DFT results

## Al2 As3 Bi1 Ga2 [Pm], +1% uniaxial strain along [100], other dimensions held
PBE results
average nearest-neighbor distance: 2.531 Å
shortest Al–neighbor distance in the first coordination shell: 2.477 Å
largest Al–ligand distance in the first coordination shell: 2.696 Å

## Au1 Cl1 P1 Sb1 [P3m1]
SCAN results
remark: doubtful: it includes the strain energy of another functional's geometry
formation enthalpy: -0.04 eV atom⁻¹

## Cu2ZnHfSe4 [I-4], +1% uniaxial strain along [001]
WC results
calculated minimum vertical band gap: 1.279 eV

## aluminum iron oxide AlFe3O6 [R3]
PBEsol results
remark: doubtful
CBM effective mass: 3.52 m_0

## Al1 In1 N6 Sc2 Y2 [P2/m], -3% biaxial strain in the (001) plane
r²SCAN results
remark: doubtful
CBM effective mass: 0.40 m_0

## Ti2SC MAX phase
PBEsol results
electronic DOS in a window of about ±0.2 eV centered on the Fermi energy: 0.247 states/eV per atom

## Mn1 N1 P1 V1 [Cc]
MACE-MPA-0 (machine-learned potential) results
atomic volume: 11.4 Å³ per atom

## Zr4Ir7Co intermetallic [C2/m]
PET-OMat-S (machine-learned potential) results
lowest optical phonon frequency at Γ (imaginary shown as negative): -80.23 cm^-1